First-principles data

crystal, symmetry, case, functional, remark, result
clean Ge(100)-p(2×2) surface with asymmetric dimers, -, "surface Ge atom (bonded to 4 Ge, and to Zr of the adsorbate; 1.7 Å below the adsorbate-free surface's top heavy atom) beside the adsorbed product of the step Zr(NMe2)4 → Zr(NMe2)3* + NMe2*, coverage 0.78 per nm²", r2SCAN on r2SCAN+rVV10 geometries, the product may have lower forms, atoms-in-molecules (AIM) charge on Ge in the ground state -0.22 e; Bader charge of Ge with the core hole (hole charge included) -0.53 e
CHCHCCO on the (100) surface of iridium, -, -, r2SCAN+rVV10//rev-vdW-DF2, the same calculation in rev-vdW-DF2 missed its lab check, "ΔEf (vs. CH4(g), H2O(g), H2(g)) 4.15 eV"
zircon-type ZrSiO4, -, "defect pair of yttrium on the zirconium site and hydrogen at an interstitial site, charge -1, spin 1/2, about C1 symmetry, nucleus: Zr with 8 O at 2.16 to 2.35 Å and 1 H at 2.55 Å, with the most spin", hybrid DFT (HSE06), "hardly checked against measurements for such a metal; this charge is never the stable one; much of the isotropic part may be the PAW potential's error; the isotropic part is numerically unsure by about 3 MHz; the orbital term is left out, and may be large; the isotropic part lacks core polarization", isotropic hyperfine parameter a for zirconium-91 160 MHz
amorphous indium gallium zinc oxide with an atomic ratio of In:Ga:Zn = 1:4:1, -, "Ga atom (bonded to 5 O; 3.83 Å from the defect) at an O vacancy (charge +2; the missing O was bonded to 1 In, 2 Ga and 1 Zn; nearest metals Ga at 1.9 Å, Zn at 2.2 Å, In at 2.3 Å, Ga at 2.4 Å and Ga at 3.5 Å)", HSE06 on r2SCAN geometries, such values missed their lab check; a learned potential made the glass; includes a lasting rearrangement of the glass, ⁷¹Ga quadrupolar coupling constant C_Q 20.5 MHz
"MgZnO2:Hf (space group Pmc2₁) with Hf substituting 6.25% of Zn, [Hf_Zn] = 1.3×10²¹ cm⁻³", -, "ordered alloy, periodic array of neutral dopants, at the undoped r2SCAN lattice, no spin-orbit coupling", LAK on r2SCAN geometries, not checked against measurements; one dopant per cell can't show mixed charge states, number of free charge carriers in the host bands per impurity atom 0.00
adsorbed CH3 on the Si-terminated (111) surface of C54-phase TiSi2 at a CH3CH(CH3)O precoverage of 4.4 nm⁻², -, 1.36 nm² cell, rev-vdW-DF2, "the surface itself rearranges; the layer rearranges into a higher form than its reference, and a lower one may exist; an adsorbed state may be short-lived; the layer has a lower arrangement that the search missed; the search may have missed a lower arrangement of the layer", "net adsorbate charge (Bader partitioning of the electron density) -0.68 e; work function change upon adsorption, ΔΦ -0.13 eV; highest adsorbate normal-mode frequency (harmonic approximation) 3053 cm⁻¹"
dissociation of adsorbed CH3C(C)NCCHN into adsorbed CH3C(C)NC and HCN on the Al/Co-terminated CoAl(110) surface bearing 2.2 I atoms per nm², -, 0.91 nm² cell, rev-vdW-DF2, "the barrier may be too high, as the path starts above the reactants' lowest state; the program warned about an electronic state", breaking C–C bond length in the transition state 1.92 Å; modulus of the imaginary harmonic frequency of the transition structure on a rigid slab 515 cm⁻¹; transition-state net Bader charge of the adsorbate -2.48 e; zero-point energy correction to the forward activation energy -0.13 eV
adsorbate-free Re(0001) surface, -, "ordered monolayer of the carboxylic acid C5H10O2 (R-COOH → RCOO* + ½ H2, R = butyl), 5.08 molecules per nm², 1 per cell", rev-vdW-DF2, -, number of gauche defects in the tails 0 per cell; average number of bonds formed with the substrate 2 per molecule; average adsorbate–substrate bond length d(O–Re) 2.13 Å
near-interface O vacancy complexed with 2 H atoms at HfO2/Si(001), -, "6.5 Å into the amorphous HfO2 from interface 1, the upper (001) face of Si against HfO2", hybrid DFT (HSE06), one site in one model; a metastable level; the passivant doesn't stay bonded at the defect; an unsure charge correction; its depth differs with its charge; this method missed its lab check, Fermi energy relative to the Si VBM at which charge states +4 and +3 are equally stable 0.61 eV
ZB GaAs, -, "platinum on the gallium site, charge -2, spin 1/2, about Cs symmetry, nucleus: As with 1 Pt at 2.42 Å and 3 Ga at 2.43 to 2.44 Å, 2.42 Å from the atom with the most spin", r2SCAN on HSE06 geometries, the isotropic part lacks core polarization; in a test radical the isotropic part was over 25% off the all-electron value, Fermi contact hyperfine constant of ⁷⁵As 433 MHz; axial hyperfine interaction parameter b for ⁷⁵As (where A∥ = a + 2b) 47.2 MHz
nickel at the coincidence-lattice interface between Ru(0001) and the Ta-terminated (0001) face of WC-type TaN, -, "one solute atom per 1.01 nm², matched at 16:13 surface cells, rotated by 13.9°, TaN strained by 2.2% and 2.2%", DFT (PBEsol), "the same calculation in r2SCAN missed its lab check; an idealized interface, with no sites tried inside the TaN; the conductor would break within itself first", "Rice-Wang strengthening energy per solute atom (positive = strengthening, negative = embrittling), solute remaining on the TaN surface 0.03 eV"
hexagonal La2O3, P-3m1, "F on O's site next to Hf on La's site, charge +2, on the O site with 6 La at 2.73 Å, atom: O with 1 Hf at 2.20 Å, 4 La at 2.60 to 2.80 Å and 2 O at 2.72 to 2.80 Å, 2.2 Å from the defect", PBEsol ΔSCF on r2SCAN geometries, such values missed their lab check, ΔEB(O 1s) relative to the same site in the perfect lattice 0.41 eV; O 1s core-level shift with respect to the site-averaged pristine bulk value 0.15 eV
the gas-phase protolysis Ta(CH3O)3(NH2)2 + NH3 → Ta(CH3O)2(NH2)3 + CH3OH, -, -, ωB97X-D3(BJ), -, "Ta–O interatomic distance for the bond that reacts in the first reactant 1.90 Å; Mayer bond order of the reacting Ta-O bond in the first reactant 1.07; q(Ta) (Hirshfeld, reactant 1) 0.80 e; reacting H-N bond distance in reactant 2 1.01 Å; second-reactant Mayer bond order for the H–N bond that undergoes reaction 1.00"
initially bare a-InGaZnO4 with 3.4 HCl adsorbed per nm², -, 1.16 nm² cell, r2SCAN+rVV10, "a rebuilt layer, which a real surface needn't reach; one patch of a glass that a learned potential made", "initial mean Bader charge of surface Ga later bonded to 1 added Cl 1.90 e; post-modification mean Bader charge of surface Ga bound to 1 added Cl 1.86 e; mean d(Ga–O) of intact back bonds, pre-modification, surface Ga receiving 1 added Cl 1.852 Å; average length of the unbroken Ga–O back bonds after surface modification, for surface Ga atoms with 1 added Cl attached 1.851 Å"
gaseous HfF2(NMe2)2, -, name: bis(dimethylamido)difluorohafnium, binary-encounter-Bethe (BEB) theory on G0W0 levels//ωB97X-D3(BJ), not checked against measurements, maximum total electron-impact ionization cross section 23.1 Å²; electron energy at the ionization cross section maximum 82 eV
a-SiO2 with F at an areal density of 4.1 × 10¹⁴ cm⁻², -, "etch step (*O)SiF3 + H2O(g) → *OH + SiF3(OH)(g) (H2O breaking the last Si-O back bond; once the site has reacted with 2 HF), at the Si that starts bonded to F at 1.56, F at 1.57, F at 1.57 and O at 1.60 Å, whose 1.60 Å bond breaks, 1.45 nm² cell", RPBE//r2SCAN+rVV10, "not checked against measurements; one patch of a glass that a learned potential made; one site of one small amorphous model; the surface is metastable, as it has a lower form", E_ads of the reactant (negative if bound) -0.37 eV; reaction energy ΔEr (free reactants → free products) -0.26 eV; energy change on forming the adsorbed products from the separated reactants 0.06 eV; desorption energy E_des of the volatile product -0.32 eV
amorphous indium gallium zinc oxide with an atomic ratio of In:Ga:Zn = 2:1:3, -, "O atom (bonded to 2 Ga and 2 Zn; 3.20 Å from the defect) at interstitial H (charge +1; as a hydroxyl; nearest metals Zn at 2.3 Å, Zn at 2.5 Å, Zn at 2.5 Å, Zn at 2.6 Å and Ga at 2.8 Å)", DFT (r2SCAN), "not checked against measurements; a learned potential made the glass; without the cell's charged background, about 0.2 eV higher per unit of positive charge; with the core hole its sign may differ", "initial-state O 1s core-level binding energy shift relative to the O average in the defect-free film -0.45 eV; O 1s binding energy shift without final-state effects, relative to the same atom in the absence of the defect 0.07 eV"
molecular N2 at an interstitial site in a-In-Ga-O (In:Ga atomic ratio 1:2), -, mean over sites beside voids, hybrid DFT (HSE06), a learned potential made the glass; not checked against measurements; a lower hop is often missed; one hop doesn't show how mobile it is, lowest single-hop migration barrier of N2 in charge state 0 1.71 eV
gaseous Ge(OH), -, name: hydroxogermanium, G0W0@ωB97X-D3(BJ)//ωB97X-D3(BJ), not checked against measurements, "IE of occupied level 7, numbered from the top with degenerate levels merged 17.8 eV; IE of occupied level 8, numbered from the top with degenerate levels merged 18.1 eV; IE of occupied level 9, numbered from the top with degenerate levels merged 30.8 eV"
GaAlAs2 (P-4m2) with Zn on 3.12% of the Ga sites (3.4×10²⁰ cm⁻³), -, "ordered alloy, periodic array of neutral dopants, at the undoped r2SCAN lattice, no spin-orbit coupling", LAK on r2SCAN geometries, the same calculation in HSE06 missed its lab check, "optical band gap widening of the undoped host with the same number of holes in the rigid-band model 0.153 eV; optical m* (undoped host, RBA, same hole density p) 0.483 m0; unscreened free-carrier plasma energy from rigid emptying of the undoped host's valence bands to the same hole concentration 0.988 eV"
bare W(110) slab, -, "surface W atom (bonded to 10 W, and to Cl of the adsorbate; level with the adsorbate-free surface's top heavy atom; one of 3 alike) beside the adsorbed product of the step SiCl4 → SiCl3* + Cl*, coverage 0.88 per nm²", r2SCAN on r2SCAN+rVV10 geometries, the product may have lower forms, atoms-in-molecules (AIM) charge on W in the ground state 0.10 e; Bader charge of W with the core hole (hole charge included) -0.45 e; max–min spread in initial-state W 4f7/2 chemical shifts among like atoms 0.08 eV
VN, No. 187, "scandium diffusion via vacancies, on V's site, paired with a vacancy of V", optB86b-vdW on r2SCAN geometries, the same calculation in r2SCAN missed its lab check; a structure wasn't relaxed in its final electronic state, diffusion activation energy at constant vacancy concentration 1.95 eV
"aqueous VO(OH)2-OVO(OH)2 + HF reaction (V–O cleavage, V2O5 cluster model)", -, "3 further explicit waters, etchant at 1 mol/L, a path on which the metal first binds the new group", PBE0-D3(BJ)/SMD//B3LYP-D4, "this method missed its lab check; the metal has fewer neighbors than in many solids, so may react far more easily than its film; the metal may hold too few waters; ωB97M-V's barriers on metals are below measured ones; forms with a further bridge, which can be much lower, were left out", log10(k_Eyring/s⁻¹) per bond at 25 °C with 1 mol/L etchant 2.7
decomposition of *(CH3)2NNH2 to *N(CH3)2 and *NH2 on PF3-modified Mo(110) (PF3 coverage 3.6 nm⁻²), -, 1.12 nm² cell, harmonic transition-state theory on RPBE//rev-vdW-DF2, "may be too fast, as any rise to the separated fragments isn't counted", log10 of the rate constant of the forward reaction in s⁻¹ at 200 °C 9.5; log10 of the rate constant of the forward reaction in s⁻¹ at 300 °C 10.2; log10 of the rate constant of the forward reaction in s⁻¹ at 400 °C 10.7